Simulation summary

GGA-PBE run on ZnO (R-3m), on the lattice of NiO finished: Voigt–Reuss–Hill shear modulus = 88.14 GPa, VRH-averaged elastic modulus E = 237.5 GPa, elastic stiffness c11 = 375.0 GPa, elastic stiffness c13 = 204.6 GPa, elastic stiffness c33 = 365.0 GPa, elastic stiffness c44 = 92.60 GPa [experiment: unstrained ZnO (P63mc): Young's modulus 123 GPa (298 K, isotropic average from single-crystal elastic constants); unstrained ZnO (wurtzite, P63mc): shear modulus 46.3 GPa (single crystal, 298 K, Hill average from single-crystal constants, ultrasonic pulse)]